Computed values

Formula  Symmetry  System  Functional  Remark  Result
Li₂NbBiO₆  R-3, #148  (0001)-plane biaxial strain: +1.5%  PBE  -  lowest optical phonon frequency at Γ (imaginary shown as negative) 92.64 cm-1; average electronic part of the relative permittivity 7.103; directionally averaged long-wavelength refractive index 2.665
Mg₂HgS₂Se  Cm, #8  -  HSE06@PBE  -  theoretical E_g 2.7 eV
ZrPtS4  P-1  -  LDA  doubtful: it includes the strain energy of another functional's geometry  total energy with respect to the P2/m-ordered phase -32.42 meV/atom
In₂Ga₃AlN₆  Cm, #8  (100)-plane biaxial strain: -1.2%  PBE  -  lattice parameter a 12.39 angstrom; b lattice parameter 3.269 angstrom; lattice constant c 7.771 angstrom; density 5.997 g cm⁻³; average nearest-neighbor distance ⟨d_NN⟩ 1.971 angstrom; shortest N–neighbor distance in the first coordination shell 1.911 angstrom
TiTaMo4  P2/m  -0.75% biaxial strain in the (001) plane  r2SCAN  -  lattice parameter a 2.786 angstrom; b lattice parameter 4.420 angstrom; lattice constant c 7.771 angstrom; density 10.63 g cm⁻³; average nearest-neighbor distance ⟨d_NN⟩ 2.707 angstrom; shortest Ti–neighbor distance in the first coordination shell 2.731 angstrom
Cr₂HF  P-4m2, #115  -  PBE  not the ground state  V/N 11 Å3/atom
SiGe₂C  P-4m2, #115  +1.5% strain along the [100] axis, no transverse cell relaxation  PBEsol  -  lowest optical phonon frequency at Γ (imaginary shown as negative) 118.9 cm-1
wurtzite-derived orthorhombic ZnSnN₂  Pna2₁, #33  -  revPBE+D3(BJ)  -  V/N 14 Å3/atom
Ge2SSe  P1  -  PBEsol  doubtful: it includes the strain energy of another functional's geometry  E_form -0.3 eV atom⁻¹
ZrSiC₂  P3m1, #156  -  PBEsol  without LO-TO splitting  highest phonon wavenumber at q = 0 (without LO–TO splitting) 765 cm-1
gamma′-TaCo₃  -  (110)-plane biaxial strain: -1.5%  EAM (force field)  -  elastic strain energy 6.534 meV/atom; half-trace of the in-plane stress tensor (compression negative) -5.683 GPa
OsIrS4  P2/m  on the lattice of OsIrSe4  PBE  -  theoretical E_g 0.0 eV
MnSb2Se4  C2/m  spins alternating (001) planes  LDA  doubtful: it includes the strain energy of another functional's geometry  energy relative to the FM-initialized state -15.44 meV per Mn atom
ordered HfSe₁.₅S₁.₅  -  two-dimensional (2D) nanosheet  r²SCANh  doubtful  conduction band minimum below the vacuum level 5.3 eV
hcp Ag  P6₃/mmc, #194  -  PBE  doubtful  lowest optical phonon frequency at Γ (imaginary shown as negative) 65.91 cm-1
Hg₄S₂SeTe  Pmmm, #47  -  r2SCAN  -  density 9.390 g cm⁻³; average nearest-neighbor distance ⟨d_NN⟩ 2.819 angstrom; lattice parameter a 4.035 angstrom; b lattice parameter 5.809 angstrom; lattice constant c 8.095 angstrom; ⟨d⟩ from the Hg site to its 6 NNs 2.874 angstrom
Nb₁₂Pt₂AgAl  P2/m, #10  -  MACE-MPA-0 (machine-learned potential)  without LO-TO splitting  highest phonon wavenumber at q = 0 (without LO–TO splitting) 252 cm-1
ordered AgCl₀.₅Br₀.₅  P4/mmm, #123  -  PBE  -  E_form -0.2 eV atom⁻¹
GeSb₂S₄  -  two-dimensional (2D) nanosheet, +1% in-plane biaxial strain  PBEsol  doubtful  mean normal membrane stress (tension positive) 1.045 N/m
YInN2  P-3m1  -  PBEsol  -  directionally averaged hole effective mass (harmonic mean) 0.437 mₑ
CsKH₆GeO₆  R3, #146  -  SevenNet-0 (machine-learned potential)  -  V/N 11 Å3/atom
jacutingaite (Pt₂HgSe₃)  -  -  PBEsol  -  electronic DOS in a window of about ±0.4 eV centered on the Fermi energy 0.179 states/eV per atom
HfN  P63/mmc  +0.5% biaxial strain in the (0001) plane  r2SCAN  doubtful: it includes the strain energy of another functional's geometry  elastic strain energy 0.633 meV/atom
AgNO₂  Imm2, #44  ε_[100] = +2.4%, uniaxial  rVV10  without LO-TO splitting  highest phonon wavenumber at q = 0 (without LO–TO splitting) 1232 cm-1